DFT results

[MACE-MPA-0 (machine-learned potential)] Mn4PdPt (space group Amm2, no. 38): heat of formation = -0.04 eV atom⁻¹
[r2SCAN meta-GGA] As3B4GaPSb (space group P1, no. 1), -2% biaxial strain in the (100) plane: cell volume per atom = 15.1 A^3/atom